- CaLa2Se4 (space group I-42d): r2SCAN energy of formation -2.3 eV per atom
- GaTe4V (space group P2/m): optB88-vdW density of states within about 0.4 eV of the Fermi level 0.609 states/eV per atom, largest spin moment on one atom 1.076 μB